First-principles data

Ti on In's site next to interstitial O in bixbyite In2O3 (Ia-3) (charge 0, spin 1/2, on the In site with 6 O at a mean 2.19 Å, about C1 symmetry, nucleus: In with 6 O at 2.13 to 2.21 Å, 2.15 Å from the atom with the most spin) was studied in r²SCAN on HSE06 geometries (remark: this charge is never the stable one), where its quadrupole coupling eQVzz/h of ¹¹⁵In equals 177 MHz and its net spin on the atom (in its Voronoi cell) equals -0.004 electrons.
A complex of tungsten on the indium site and an indium-site vacancy in InGaZnO$_4$ (P2/m) (Ga and Zn ordered in rows, charge +1, spin 1/2, on the In site with 6 O at a mean 2.19 Å and the In site with 6 O at a mean 2.19 Å, about C1 symmetry, nucleus: In with 6 O at 2.14 to 2.22 Å, 5.06 Å from the atom with the most spin) was studied in DD-PBE0 on HSE06 geometries (remark: the sign means little, as η is near 1), where its quadrupole coupling eQVzz/h of ¹¹⁵In equals 156 MHz.